First-principles data

| crystal | system | theory | remark | result |
|---|---|---|---|---|
| uncovered (111) face of aluminum | F atom (in F5W; bonded to W, and to Al of the surface; one of 3 alike) of the adsorbed product of the step WF6 → WF5* + F*, adsorption density 0.91 nm⁻² | r²SCAN+rVV10 | the product may have lower forms | fluorine–tungsten bond length 2.06 angstrom; F–Al bond length to the surface 1.86 angstrom; height relative to the topmost heavy atom of the surface before adsorption 2.2 angstrom |
| bare Ge(100), with buckled dimers (p(2×2)) | F atom (bonded to W; one of 5 alike) of intact adsorbed WF6, coverage 0.78 per nm² | r²SCAN+rVV10 | partly dissociated, with a bond stretched by over 18% | fluorine–tungsten bond length 1.87 angstrom; height relative to the topmost heavy atom of the surface before adsorption 1.9 angstrom |